{"compound": "CsKCu2Cd2S4", "space_group": "Cmm2", "method": "mBJ", "electron effective mass [m_e]": 0.54}
{"compound": "wurtzite indium(III) arsenide", "system": "-3% biaxial strain in the (0001) plane", "method": "GFN1-xTB (tight binding)", "strain energy E_s [meV/atom]": 13.57, "mean in-plane stress (negative in compression) [GPa]": -2.613}
{"compound": "ZnPSe", "space_group": "Pmn2_1", "method": "PBEsol", "bulk modulus [GPa]": 68}
{"compound": "SrH2PbO2Cl2", "space_group": "Cm", "method": "HSE06", "ρ [g/cm3]": 4.541, "average distance from each atom to its closest neighbor [Å]": 1.766, "lattice parameter along the a axis [Å]": 11.03, "cell length b [Å]": 3.992, "c [Å]": 7.369, "conventional unit-cell parameter β [deg]": 115.7}